FeCoB2 (space group Pmn21) by DFT-PBEsol => cell length a 2.984 Å, b lattice parameter 5.218 Å, c lattice constant 3.920 Å, calculated density 7.423 g/cm^3, average nearest-neighbor distance 1.950 Å, minimum interatomic distance 1.811 Å
rhombohedral MgZnO2 (space group No. 166), V_O⁰ defect, 64-atom simulation cell, with respect to the elemental phases by DFT-PBEsol => formation enthalpy 5.12 eV
AsN, free-standing 2D crystal by SCAN => ionization potential (IP) 5.32 eV
tetragonal Ba2CaWO6 (space group No. 87), K_Ba defect, on 1 of 6 sublattice sites by DFT-PBE (remark: doubtful: the moment doesn't fit the electron count, so bands are partly filled on this k-mesh) => total spin moment per cell 0.791 μB, largest local magnetic moment (spin contribution) 0.099 μB
rhombohedral MnVN2 (space group No. 166) by SevenNet-l3i5 (machine-learned potential) => C44 105.1 GPa, νH 0.363, isotropic aggregate VP 8.143 km/s, polycrystalline transverse sound velocity 3.778 km/s, θD from elastic constants 614.7 K
tetragonal HfZr3O8 (space group No. 111), V_O⁰ defect (next to 1 Hf and 1 Zr), 24-atom simulation cell, with respect to the elemental phases by DFT (LDA) (remark: doubtful: it includes the strain energy of another functional's geometry) => formation enthalpy 6.86 eV
monoclinic GaAlSb2 (space group No. 8) by DFT-PBEsol => lowest q = 0 optical phonon frequency ν_opt (minus sign if imaginary) 49.24 cm⁻¹
rhombohedral FeCo4ZnO8 (space group No. 160) by PBE+U => magnetization M 1.34 Bohr magnetons per atom
Ta2GeSi3 (space group Amm2), (010) surface, 4.6 Å film by DFT-PBEsol => surface energy γ 2.07 J m⁻²
monoclinic SnBiSbTe4 (space group No. 12) by DFT-PBE (remark: doubtful: it includes the strain energy of another functional's geometry) => heat of formation -0.20 eV atom⁻¹
rhombohedral LiCd (space group No. 166), In_Cd defect, x_In = 25% by DFT-PBEsol => N(E) within ~0.4 eV of EF 0.352 states/eV per atom
(100)-oriented tetragonal NaGa4 surface (space group No. 139), film 4.2 angstroms in thickness by DFT-PBEsol (remark: doubtful) => N(E) within ~0.2 eV of EF 0.315 states/eV per atom
alpha-SnS (space group No. 62), free-standing 2D crystal, 5 layers thick by DFT (LDA) => ionization potential (IP) 4.67 eV [experiment: SnS (Pnma): ionisation energy = 4.71 eV (single crystal, 300 K, XPS)]
orthorhombic PbSe (space group No. 63), free-standing 2D crystal, 1-layer by DFT-PBE => computed bandgap energy 1.33 eV [experiment: bulk PbSe (phase not stated): band gap = 0.26 eV (298 K, direct, at L, optical absorption)]
(111)-oriented cubic IrAl3 surface (space group No. 221), film 8.9 angstroms in thickness by revPBE => E_vac − EF 4.47 eV
hexagonal WMoSe2Te2 (space group No. 187) by r2SCAN+rVV10 => bulk modulus B0 45 GPa